Computed values

crystal & symmetry & system & method & remark & result \\
\hline
tetragonal ZrSi₅N₈ & I4̄ & - & GFN1-xTB (tight binding) & without LO-TO splitting & highest zone-center phonon frequency 839 cm⁻¹ \\
trigonal Sn₅C₃Ge₂ & P3m1 & - & SCAN & - & density of states within about 0.2 eV of the Fermi level 0.209 states/eV per atom \\
tetragonal Pb₂HfTiO₆ & P4mm & +0.75% biaxial strain parallel to (100) & r2SCAN meta-GGA & - & hole mass (harmonic mean over directions) 0.569 m_e; energy relative to the unstrained cell 1.058 meV/atom; mean in-plane stress, positive in tension 1.645 GPa \\
pyrochlore Tl₂Mn₂O₇ & - & - & PBE+U & - & volume 12 Å³ per atom \\